Computed values

[HSE06-D3(BJ)//r2SCAN+rVV10] alpha-cristobalite SiO2 (101) surface bearing 4.9 F per square nanometre, ligand transfer F* + AlH(CH3)2 → H* + AlF(CH3)2, which hands H to a top Si atom (originally bonded to 3 O and 1 F), lateral cell area of 1.63 nm² (remark: r2SCAN+rVV10 missed its lab check on barriers; a higher saddle may lie on the way): activation barrier relative to the adsorbed state = 0.18 eV, ΔE_TS (relative to the separated reactants) = -0.36 eV, transition-state energy relative to the adsorbed products = 0.68 eV, overall activation energy with desorption included, taken as the largest climb from any state to a later one = 0.53 eV